Simulation summary

Mg in place of Ga paired with Hf in place of Ga at the 180° domain wall on (10-10) in wurtzite GaN, the zigzag inversion boundary IDB*, charge 0, defect at (0.333, 0.667, 0) and (-0.667, -0.333, 0) of the non-polar parent's cell, one defect per 99 Å² of wall, wall moving held flat | HSE06 on r2SCAN+rVV10 geometries (remark: not checked against measurements) | overall migration barrier of the domain wall past the defect in the easier direction 3.574 eV | highest overall energy barrier for domain-wall motion past the defect in the harder direction 3.677 eV | intrinsic domain-wall motion barrier (no defect) for the same wall area 3.425 eV
gaseous TaF5(NHMe2)⁻, doublet, anion of: (dimethylamine)pentafluorotantalum | ωB97X-D3(BJ) | vibrational zero-point energy 2.861 eV
LaAu in Pnma, r²SCAN geometry, b < c < a setting | HSE06 | G/A (ballistic) across (111) 0.274 ×10¹⁵ S/m²
bare (111) face of copper, reaction [C8H20NSi]* + HfCl4 → Cl* + [C8H20NSi]HfCl3* at a full inhibitor layer of butyl(dimethylamino)dimethylsilane (bound by SiMe2(nBu)(NMe2) → SiC8H20N* + ½ H2; 1.3 per nm²), lateral cell area: 1.48 nm² | optB88-vdW//r2SCAN+rVV10 (remark: not checked against measurements) | transition-state energy relative to the separated reactants 0.45 eV | ΔE‡ (from the adsorbed state) 1.16 eV | adsorbed-product state energy with respect to the isolated reactants 0.23 eV
bare (111) face of platinum, reaction MoF6 → MoF5* + F*, lateral cell area: 1.07 nm² | optB88-vdW//r2SCAN+rVV10 (remark: r2SCAN+rVV10 missed its lab check on barriers; a higher saddle may lie on the way; a structure isn't fully relaxed; its electronic state is in doubt) | ΔE‡ (from the adsorbed state) 1.04 eV
gaseous InCl2(StBu), name: (tert-butanethiolato)dichloroindium | B2GP-PLYP-D3(BJ)//ωB97X-D3(BJ) (remark: not checked against measurements) | IE_v 9.38 eV | adiabatic IP 8.91 eV | electron affinity (vertical) 0.64 eV | EA_ad 1.91 eV | E(neutral) − E(anion) at the anion's equilibrium geometry 3.03 eV
NiSi in Pnma, point defect F$_{\mathrm{i}}$ | r2SCAN (remark: not checked against measurements; a host atom left its site as it relaxed) | formation energy relative to the most stable F site in the extreme Ni-rich limit, where a native defect has zero formation energy 1.85 eV | formation energy relative to the most stable F site in the extreme Si-rich limit, where a native defect has zero formation energy 1.73 eV | relative formation energy of F (most stable site = 0) at chemical potentials midway between the two limits 0.80 eV
the reaction CH2NCH2* → CH2NCH* + H* on Ir(111) | rev-vdW-DF2 | length of the breaking C-H bond in the transition state 1.37 Å | magnitude of the TS imaginary frequency with the slab atoms held fixed 460 cm-1 | total net Bader charge of the adsorbed species in the TS geometry -0.11 e | ZPE correction to the forward barrier -0.12 eV